At the r2SCAN+rVV10 level, MoOCl4 adsorbed on a full inhibitor layer of acetic acid (bound by AcOH + OH* → C2H3O2* + H2O; 5.4 per nm²) on amorphous Al₂O₃ with 7.2 OH/nm² (1.11 nm² cell) (remark: not checked against measurements; one patch of a glass that a learned potential made; the reference layer relaxed to a lower form; the slab has a lower form) shows an adsorption energy of the intact molecule, negative when bound of -1.02 eV.

At the r2SCAN+rVV10 level, tetrakis(dimethylamido)hafnium adsorbed on a full inhibitor layer of butanethiol (bound by BuSH → C4H9S* + ½ H2; 5.7 per nm²), less one molecule per cell, on bare ruthenium(0001) (1.57 nm² cell) (remark: not checked against measurements) shows an adsorption energy of the intact molecule, negative when bound of -0.66 eV.

According to optB88-vdW//r2SCAN+rVV10, MoCl5 adsorbed on a full inhibitor layer of phenylphosphonic acid (bound by PhPO3H2 + OH* → PC6H6O3* + H2O; 3.4 per nm²) on amorphous SiO₂ with 4.1 OH/nm² (1.45 nm² cell) (remark: not checked against measurements; one patch of a glass that a learned potential made; the slab has a lower form) has an adsorption energy of the intact molecule, negative when bound of -0.80 eV.

At the r2SCAN+rVV10 level, bis(cyclopentadienyl)dihydridomolybdenum adsorbed on a full inhibitor layer of (dimethylamino)trimethylsilane (bound by SiMe3(NMe2) → SiC5H14N* + ½ H2; 2.0 per nm²), less one molecule per cell, on bare tungsten(110) (1.48 nm² cell) (remark: not checked against measurements) shows an adsorption energy of the intact molecule, negative when bound of -4.41 eV.

According to optB88-vdW//r2SCAN+rVV10, pivalic acid adsorbed on a-Si₃N₄ surface bearing 4.3 NH₂ groups and 4.3 NH groups per nm² (1.16 nm² cell) (remark: not checked against measurements; one patch of a glass that a learned potential made; the slab has a lower form) has an adsorption energy of the intact molecule, negative when bound of -1.14 eV.

According to rev-vdW-DF2//r2SCAN+rVV10, tetrakis(dimethylamido)molybdenum adsorbed on TiN(111) capped by 1 ML O in the next-layer N positions, with one in three O bearing H (0.93 nm² cell) (remark: not checked against measurements; a lower, reacted state exists) has an adsorption energy of the intact molecule, negative when bound of -1.02 eV.

According to rev-vdW-DF2//r2SCAN+rVV10, tricarbonyl(trimethylenemethane)ruthenium adsorbed on a full inhibitor layer of acetylacetone (enol) (bound by Hacac → C5H7O2* + ½ H2; 3.3 per nm²), less one molecule per cell, on bare molybdenum(110) (1.54 nm² cell) (remark: not checked against measurements; it binds more strongly between the inhibitors) has an adsorption energy of the intact molecule, negative when bound of -0.40 eV.

According to r2SCAN+rVV10, bis(hexafluoroacetylacetonato)copper adsorbed on bare copper(111) (1.48 nm² cell) (remark: a lower, reacted state exists; the adsorbed molecule has a nearly broken bond) has an adsorption energy of the intact molecule, negative when bound of -1.92 eV.

According to optB88-vdW//r2SCAN+rVV10, tetrakis(dimethylamido)hafnium adsorbed on a full inhibitor layer of (dimethylamino)trimethylsilane (bound by SiMe3(NMe2) + H* → SiC3H9* + C2H7N; 3.0 per nm²), less one molecule per cell, on hydroxylated m-ZrO₂(-111) with 4.5 bridging OH/nm² (1.33 nm² cell) (remark: not checked against measurements; includes a rearrangement of the surface) has an adsorption energy of the intact molecule, negative when bound of -0.95 eV.

At the ωB97M-V//r2SCAN+rVV10 level, HfI4 adsorbed on a full inhibitor layer of aniline (bound by aniline + OH* → C6H6N* + H2O; 4.2 per nm²) on amorphous HfO₂ with 6.7 OH/nm² (1.19 nm² cell) (remark: not checked against measurements; one patch of a glass that a learned potential made) shows an adsorption energy of the intact molecule, negative when bound of -0.72 eV.